First-principles data

compound, system, method, remark, "log10 uptake-rate ratio, Mo(110) over SiO2, at 250 °C (lower bound)", "log10 uptake-rate ratio, Mo(110) over SiO2, at 350 °C (lower bound)", upper limit of log10 of the uptake rate on Mo(110) over that on SiO2 at 250 °C, upper limit of log10 of the uptake rate on Mo(110) over that on SiO2 at 350 °C
"pair of bare Mo(110) and, as its reference, amorphous SiO2 with 4.1 OH/nm²", "initial uptake of bis(tert-butylimido)bis(dimethylamido)molybdenum after the inhibitor aniline (100 Pa; a layer with a one-molecule gap in each cell wherever it stays), partial pressure of the precursor: 10 Pa", transition-state theory on optB88-vdW//r2SCAN+rVV10 (no better than guessing on published processes), "r2SCAN+rVV10 missed its lab check on sticking probabilities; first steps on ideal surfaces, not a film's selectivity; one patch of a glass that a learned potential made; the limits are for a further step that takes 1 s or no time; the slab has a lower form; this approach missed its lab check on selectivity; uptake on Mo(110) is rough; uptake on SiO2 may be too high", -5.1, -8.0, -0.7, -2.1